{"compound": "Cs₆TlPb₈", "space_group": "R3̄", "method": "r2SCAN", "ratio of the largest to the intermediate principal plasma frequency": 12.0}
{"compound": "Sr3Ge3H2", "space_group": "C2/m", "method": "r²SCAN+rVV10", "ratio of the largest to the intermediate principal plasma frequency": 6.9}
{"compound": "CuTh₂Te₆", "space_group": "P2₁/m", "method": "r²SCAN+rVV10", "ratio of the largest to the intermediate principal plasma frequency": 15.3}
{"compound": "CsRb₂PtGe₄", "space_group": "Pmmn", "method": "r²SCAN+rVV10", "ratio of the largest to the intermediate principal plasma frequency": 5.7}
{"compound": "CsZr₃RuSb₃", "space_group": "P6₃/m", "method": "r²SCAN+rVV10", "ratio of the largest to the intermediate principal plasma frequency": 11.1}
{"compound": "Ba₂N₂Cl", "space_group": "C2/c", "method": "r²SCAN+rVV10", "ratio of the largest to the intermediate principal plasma frequency": 2.8}
{"compound": "Sr₃GaGeN₂", "space_group": "P2₁/m", "method": "r²SCAN+rVV10", "ratio of the largest to the intermediate principal plasma frequency": 7.3}
{"compound": "BaSr2Ge2N2", "space_group": "P21/m", "method": "r²SCAN+rVV10", "ratio of the largest to the intermediate principal plasma frequency": 5.6}
{"compound": "Cs₃Pd₂Ge₂Br", "space_group": "Cmcm", "method": "r²SCAN+rVV10", "ratio of the largest to the intermediate principal plasma frequency": 6.8}
{"compound": "NiTa₂S₅", "space_group": "Cmcm", "method": "r²SCAN+rVV10", "ratio of the largest to the intermediate principal plasma frequency": 2.4}
{"compound": "La₂CuTe₄", "space_group": "P2₁/m", "method": "r²SCAN+rVV10", "ratio of the largest to the intermediate principal plasma frequency": 17.7}
{"compound": "LaLuBiO₂", "space_group": "Imma", "method": "r²SCAN+rVV10", "ratio of the largest to the intermediate principal plasma frequency": 1.1}
{"compound": "CsTa₃Te₃", "space_group": "Immm", "method": "r²SCAN+rVV10", "ratio of the largest to the intermediate principal plasma frequency": 1.1}
{"compound": "La₆Ge₂I₅Br₂", "space_group": "C2/m", "method": "r²SCAN+rVV10", "ratio of the largest to the intermediate principal plasma frequency": 1.6}
{"compound": "Ca₄IrN₃", "space_group": "P2₁/m", "method": "r²SCAN+rVV10", "ratio of the largest to the intermediate principal plasma frequency": 20.0}